[r2SCAN+rVV10 shifted to the HSE06 gap] Na2LaPrS4 (P2/m) (remark: 4f levels left out): E_onset (direct absorption, α = 1/μm) = 3.62 eV, computed blueshift of the absorption onset from the bandgap = 0.47 eV, E_onset (direct absorption, α = 10/μm) = 3.71 eV, α_direct at λ = 589 nm = 0.00 per μm, maximum theoretical PV efficiency for a 0.5-micrometer-thick absorber (direct absorption only) = 1.0 %
[r2SCAN+rVV10 shifted to the HSE06 gap] C10H19NO (P2_1): E_onset (direct absorption, α = 1/μm) = 6.46 eV, computed blueshift of the absorption onset from the bandgap = 0.04 eV, E_onset (direct absorption, α = 10/μm) = 6.81 eV, α_direct at λ = 589 nm = 0.00 per μm, maximum theoretical PV efficiency for a 0.5-micrometer-thick absorber (direct absorption only) = 0.0 %
[r2SCAN shifted to the HSE06 gap] La2YScO6 (P2_1/c): E_onset (direct absorption, α = 1/μm) = 6.24 eV, computed blueshift of the absorption onset from the bandgap = 0.14 eV, E_onset (direct absorption, α = 10/μm) = 6.52 eV, α_direct at λ = 589 nm = 0.00 per μm, maximum theoretical PV efficiency for a 0.5-micrometer-thick absorber (direct absorption only) = 0.0 %
[r2SCAN+rVV10 shifted to the HSE06 gap] C15H18N2O2 (P1): E_onset (direct absorption, α = 1/μm) = 3.61 eV, computed blueshift of the absorption onset from the bandgap = 0.01 eV, E_onset (direct absorption, α = 10/μm) = 3.62 eV, α_direct at λ = 589 nm = 0.00 per μm, maximum theoretical PV efficiency for a 0.5-micrometer-thick absorber (direct absorption only) = 0.9 %
[r2SCAN shifted to the HSE06 gap] RaCuTe2O7 (Ama2): E_onset (direct absorption, α = 1/μm) = 3.73 eV, computed blueshift of the absorption onset from the bandgap = 0.10 eV, E_onset (direct absorption, α = 10/μm) = 3.77 eV, α_direct at λ = 589 nm = 0.00 per μm, maximum theoretical PV efficiency for a 0.5-micrometer-thick absorber (direct absorption only) = 0.5 %
[r2SCAN+rVV10 shifted to the HSE06 gap] Tl2HgPdCl6 (C2/m): E_onset (direct absorption, α = 1/μm) = 2.84 eV, computed blueshift of the absorption onset from the bandgap = 0.17 eV, E_onset (direct absorption, α = 10/μm) = 2.88 eV, α_direct at λ = 589 nm = 0.00 per μm, maximum theoretical PV efficiency for a 0.5-micrometer-thick absorber (direct absorption only) = 5.9 %
[r2SCAN shifted to the HSE06 gap] La2HfO5 (C2/c): E_onset (direct absorption, α = 1/μm) = 5.28 eV, computed blueshift of the absorption onset from the bandgap = 0.42 eV, E_onset (direct absorption, α = 10/μm) = 5.92 eV, α_direct at λ = 589 nm = 0.00 per μm, maximum theoretical PV efficiency for a 0.5-micrometer-thick absorber (direct absorption only) = 0.0 %
[r2SCAN shifted to the HSE06 gap] Cs2OsO2F4 (I4/mmm): E_onset (direct absorption, α = 1/μm) = 5.39 eV, computed blueshift of the absorption onset from the bandgap = 2.23 eV, E_onset (direct absorption, α = 10/μm) = 5.78 eV, α_direct at λ = 589 nm = 0.00 per μm, maximum theoretical PV efficiency for a 0.5-micrometer-thick absorber (direct absorption only) = 0.2 %
[r2SCAN shifted to the HSE06 gap] Sr2AgAuO4 (C2/m): E_onset (direct absorption, α = 1/μm) = 2.93 eV, computed blueshift of the absorption onset from the bandgap = 0.35 eV, E_onset (direct absorption, α = 10/μm) = 2.99 eV, α_direct at λ = 589 nm = 0.00 per μm, maximum theoretical PV efficiency for a 0.5-micrometer-thick absorber (direct absorption only) = 4.8 %
[r2SCAN shifted to the HSE06 gap] Li2SiO3 (dilithium metasilicate) (Cmc2_1): E_onset (direct absorption, α = 1/μm) = 7.82 eV, computed blueshift of the absorption onset from the bandgap = 0.64 eV, E_onset (direct absorption, α = 10/μm) = 8.52 eV, α_direct at λ = 589 nm = 0.00 per μm, maximum theoretical PV efficiency for a 0.5-micrometer-thick absorber (direct absorption only) = 0.0 %
[r2SCAN+rVV10 shifted to the HSE06 gap] Cs4AuCl3 (Cmmm): E_onset (direct absorption, α = 1/μm) = 4.11 eV, computed blueshift of the absorption onset from the bandgap = 0.13 eV, E_onset (direct absorption, α = 10/μm) = 4.12 eV, α_direct at λ = 589 nm = 0.00 per μm, maximum theoretical PV efficiency for a 0.5-micrometer-thick absorber (direct absorption only) = 0.0 %
[r2SCAN+rVV10 shifted to the HSE06 gap] Eu2HI2F (P-4m2): E_onset (direct absorption, α = 1/μm) = 3.08 eV, computed blueshift of the absorption onset from the bandgap = 0.12 eV, E_onset (direct absorption, α = 10/μm) = 3.43 eV, α_direct at λ = 589 nm = 0.00 per μm, maximum theoretical PV efficiency for a 0.5-micrometer-thick absorber (direct absorption only) = 3.6 %
[r2SCAN+U shifted to the HSE06 gap] CaWF5 (C2/c): E_onset (direct absorption, α = 1/μm) = 4.68 eV, computed blueshift of the absorption onset from the bandgap = 1.42 eV, E_onset (direct absorption, α = 10/μm) = 6.58 eV, α_direct at λ = 589 nm = 0.00 per μm, maximum theoretical PV efficiency for a 0.5-micrometer-thick absorber (direct absorption only) = 0.0 %
[r2SCAN+rVV10 shifted to the HSE06 gap] C15H14BrNO2 (P-1): E_onset (direct absorption, α = 1/μm) = 4.43 eV, computed blueshift of the absorption onset from the bandgap = 0.33 eV, E_onset (direct absorption, α = 10/μm) = 4.54 eV, α_direct at λ = 589 nm = 0.00 per μm, maximum theoretical PV efficiency for a 0.5-micrometer-thick absorber (direct absorption only) = 0.0 %
[r2SCAN+rVV10 shifted to the HSE06 gap] Na2TlYBr6 (R3): E_onset (direct absorption, α = 1/μm) = 4.89 eV, computed blueshift of the absorption onset from the bandgap = 0.10 eV, E_onset (direct absorption, α = 10/μm) = 4.90 eV, α_direct at λ = 589 nm = 0.00 per μm, maximum theoretical PV efficiency for a 0.5-micrometer-thick absorber (direct absorption only) = 0.0 %
[r2SCAN shifted to the HSE06 gap + SOC] PbGaF5 (I4/m): E_onset (direct absorption, α = 1/μm) = 6.16 eV, computed blueshift of the absorption onset from the bandgap = 0.19 eV, E_onset (direct absorption, α = 10/μm) = 6.42 eV, α_direct at λ = 589 nm = 0.00 per μm, maximum theoretical PV efficiency for a 0.5-micrometer-thick absorber (direct absorption only) = 0.0 %
[r2SCAN+rVV10 shifted to the HSE06 gap] C7H13InO2 (P-1): E_onset (direct absorption, α = 1/μm) = 4.03 eV, computed blueshift of the absorption onset from the bandgap = 0.13 eV, E_onset (direct absorption, α = 10/μm) = 4.11 eV, α_direct at λ = 589 nm = 0.00 per μm, maximum theoretical PV efficiency for a 0.5-micrometer-thick absorber (direct absorption only) = 0.0 %
[r2SCAN shifted to the HSE06 gap] BiGeF5 (P1): E_onset (direct absorption, α = 1/μm) = 5.44 eV, computed blueshift of the absorption onset from the bandgap = 0.17 eV, E_onset (direct absorption, α = 10/μm) = 5.54 eV, α_direct at λ = 589 nm = 0.00 per μm, maximum theoretical PV efficiency for a 0.5-micrometer-thick absorber (direct absorption only) = 0.0 %
[r2SCAN+U shifted to the HSE06 gap] 3R-silver cobaltite: E_onset (direct absorption, α = 1/μm) = 3.53 eV, computed blueshift of the absorption onset from the bandgap = 0.79 eV, E_onset (direct absorption, α = 10/μm) = 3.64 eV, α_direct at λ = 589 nm = 0.00 per μm, maximum theoretical PV efficiency for a 0.5-micrometer-thick absorber (direct absorption only) = 0.8 %
[r2SCAN shifted to the HSE06 gap] YGaO3 (C2/c): E_onset (direct absorption, α = 1/μm) = 5.35 eV, computed blueshift of the absorption onset from the bandgap = 0.25 eV, E_onset (direct absorption, α = 10/μm) = 6.08 eV, α_direct at λ = 589 nm = 0.00 per μm, maximum theoretical PV efficiency for a 0.5-micrometer-thick absorber (direct absorption only) = 0.0 %
[r2SCAN shifted to the HSE06 gap] Na2Ga2SiS6 (Fdd2): E_onset (direct absorption, α = 1/μm) = 4.25 eV, computed blueshift of the absorption onset from the bandgap = 0.23 eV, E_onset (direct absorption, α = 10/μm) = 4.63 eV, α_direct at λ = 589 nm = 0.00 per μm, maximum theoretical PV efficiency for a 0.5-micrometer-thick absorber (direct absorption only) = 0.0 %
[r2SCAN shifted to the HSE06 gap] CoCN2 (cobalt cyanamide) (P6_3/mmc): E_onset (direct absorption, α = 1/μm) = 3.21 eV, computed blueshift of the absorption onset from the bandgap = 0.02 eV, E_onset (direct absorption, α = 10/μm) = 3.38 eV, α_direct at λ = 589 nm = 0.00 per μm, maximum theoretical PV efficiency for a 0.5-micrometer-thick absorber (direct absorption only) = 2.7 %
[r2SCAN shifted to the HSE06 gap] NaMgF3 (sodium magnesium trifluoride) (Cmcm): E_onset (direct absorption, α = 1/μm) = 9.30 eV, computed blueshift of the absorption onset from the bandgap = 0.05 eV, E_onset (direct absorption, α = 10/μm) = 9.80 eV, α_direct at λ = 589 nm = 0.00 per μm, maximum theoretical PV efficiency for a 0.5-micrometer-thick absorber (direct absorption only) = 0.0 %
[r2SCAN shifted to the HSE06 gap + SOC] PbAl2I2Br6 (C2/m): E_onset (direct absorption, α = 1/μm) = 3.24 eV, computed blueshift of the absorption onset from the bandgap = 0.09 eV, E_onset (direct absorption, α = 10/μm) = 3.98 eV, α_direct at λ = 589 nm = 0.00 per μm, maximum theoretical PV efficiency for a 0.5-micrometer-thick absorber (direct absorption only) = 2.6 %
[r2SCAN shifted to the HSE06 gap] CdPdTeO6 (P-31c): E_onset (direct absorption, α = 1/μm) = 3.41 eV, computed blueshift of the absorption onset from the bandgap = 0.07 eV, E_onset (direct absorption, α = 10/μm) = 3.60 eV, α_direct at λ = 589 nm = 0.00 per μm, maximum theoretical PV efficiency for a 0.5-micrometer-thick absorber (direct absorption only) = 1.6 %
[r2SCAN+rVV10 shifted to the HSE06 gap] Cs2RbMgCl5 (Immm): E_onset (direct absorption, α = 1/μm) = 6.08 eV, computed blueshift of the absorption onset from the bandgap = 0.27 eV, E_onset (direct absorption, α = 10/μm) = 6.85 eV, α_direct at λ = 589 nm = 0.00 per μm, maximum theoretical PV efficiency for a 0.5-micrometer-thick absorber (direct absorption only) = 0.0 %
[r2SCAN shifted to the HSE06 gap] Cs4KReO6 (C2/m): E_onset (direct absorption, α = 1/μm) = 3.89 eV, computed blueshift of the absorption onset from the bandgap = 0.34 eV, E_onset (direct absorption, α = 10/μm) = 4.16 eV, α_direct at λ = 589 nm = 0.00 per μm, maximum theoretical PV efficiency for a 0.5-micrometer-thick absorber (direct absorption only) = 0.1 %
[r2SCAN+rVV10 shifted to the HSE06 gap] Cs2AgBaCl5 (Cmc21): E_onset (direct absorption, α = 1/μm) = 4.69 eV, computed blueshift of the absorption onset from the bandgap = 0.19 eV, E_onset (direct absorption, α = 10/μm) = 6.56 eV, α_direct at λ = 589 nm = 0.00 per μm, maximum theoretical PV efficiency for a 0.5-micrometer-thick absorber (direct absorption only) = 0.0 %
[r2SCAN+rVV10 shifted to the HSE06 gap] C10H12O8 (P-1): E_onset (direct absorption, α = 1/μm) = 4.66 eV, computed blueshift of the absorption onset from the bandgap = 0.11 eV, E_onset (direct absorption, α = 10/μm) = 4.71 eV, α_direct at λ = 589 nm = 0.00 per μm, maximum theoretical PV efficiency for a 0.5-micrometer-thick absorber (direct absorption only) = 0.0 %
[r2SCAN shifted to the HSE06 gap] LiAcNpO5 (C2/c): E_onset (direct absorption, α = 1/μm) = 4.31 eV, computed blueshift of the absorption onset from the bandgap = 0.45 eV, E_onset (direct absorption, α = 10/μm) = 5.02 eV, α_direct at λ = 589 nm = 0.00 per μm, maximum theoretical PV efficiency for a 0.5-micrometer-thick absorber (direct absorption only) = 0.0 %
[r2SCAN shifted to the HSE06 gap] LiBiF4 (I41/a): E_onset (direct absorption, α = 1/μm) = 6.53 eV, computed blueshift of the absorption onset from the bandgap = 0.26 eV, E_onset (direct absorption, α = 10/μm) = 6.85 eV, α_direct at λ = 589 nm = 0.00 per μm, maximum theoretical PV efficiency for a 0.5-micrometer-thick absorber (direct absorption only) = 0.0 %
[r2SCAN+rVV10 shifted to the HSE06 gap] C12H16N2O (P-1): E_onset (direct absorption, α = 1/μm) = 3.78 eV, computed blueshift of the absorption onset from the bandgap = 0.03 eV, E_onset (direct absorption, α = 10/μm) = 3.80 eV, α_direct at λ = 589 nm = 0.00 per μm, maximum theoretical PV efficiency for a 0.5-micrometer-thick absorber (direct absorption only) = 0.3 %